r²SCAN run on W (Im-3m), ordered alloy with Y on 1 of 16 W sites, neutral W15Y cell of symmetry Pm-3m, in tension along [100], other stresses relaxed (remark: not checked against measurements; earlier instabilities weren't tested) finished: ideal tensile strength (first maximum of the true stress) = 28.0 GPa, critical engineering strain ε_c at peak tensile stress = 15 %, change in ideal tensile strength relative to the pure host = -13.3 %